Computed values

Compound & Space group & Case & Theory & Remark & Strain along the (001) plane normal [%] \\
\hline
Fe6CoNi5 & P4/mmm & +3% biaxial strain in the (001) plane & PBEsol & - & -3.495 \\
rutile HfO$_2$ & - & (001) biaxial strain, ε = +3.6% & PBE & - & -1.919 \\
Co2ZrSi2 & I4/mmm & -3% biaxial strain in the (001) plane & PBEsol & - & 2.272 \\
CuAu-ordered Ga2PAs & P-4m2 & -3% biaxial strain in the (001) plane & PBEsol & - & 2.625 \\
Mn$_3$Fe$_3$GaGe & P4mm & (001) biaxial strain, ε = +2.25% & PBE & - & -3.296 \\
tetragonal SrHfO$_3$ & - & (001) biaxial strain, ε = +3% & PBE & - & -1.345 \\
Cu$_2$O & Pn-3m & (001) biaxial strain, ε = +1.2% & PBEsol & doubtful & -2.195 \\
RuCoSi$_2$ & P4/mmm & (001) biaxial strain, ε = +3% & PBEsol & - & -1.776 \\
TlSbO$_2$ & P4mm & (001) biaxial strain, ε = -0.75% & PBE+D3(BJ) & - & 0.867 \\
WMoO6 & P4mm & +2.4% biaxial strain in the (001) plane & PBE & - & -2.354 \\
Ba2TiSnO6 & P4/mmm & -0.75% biaxial strain in the (001) plane & PBE & - & 0.541 \\
Co2NiSi6 & I4/mmm & +2% biaxial strain in the (001) plane & PBEsol & - & -2.165 \\